Computed values

Ba3Ga2O6 (space group I4/mmm); SCAN+rVV10 (remark: doubtful: it includes the strain energy of another functional's geometry); enthalpy of formation -2.64 eV/atom
W2C (space group R-3m); GAM; enthalpy of formation 0.31 eV/atom [measured: W2C (hexagonal): formation enthalpy = -26.4 kJ/mol (298 K)]
orthorhombic Mg2ZnS2Se (space group Cmc21, orthorhombic); LDA; enthalpy of formation -1.17 eV/atom
tetragonal Nb-Fe-Rh compound Nb3FeRh2 (space group P4/mmm, tetragonal); vdW-DF2 (remark: doubtful: it includes the strain energy of another functional's geometry); enthalpy of formation -0.12 eV/atom
tetragonal SrPd2GeP (space group I4mm, tetragonal); r2SCAN; enthalpy of formation -0.83 eV/atom
rhombohedral zirconium titanium vanadium nitride (ZrTi4VN6) (space group R3, rhombohedral); optB86b-vdW (remark: doubtful: it includes the strain energy of another functional's geometry); enthalpy of formation -1.73 eV/atom
monoclinic antimony selenide bromide (space group P21/m, monoclinic); rVV10; enthalpy of formation -0.56 eV/atom
rhombohedral Hf3SeS5 (space group R3, rhombohedral); HSE06+D3(BJ); enthalpy of formation -1.82 eV/atom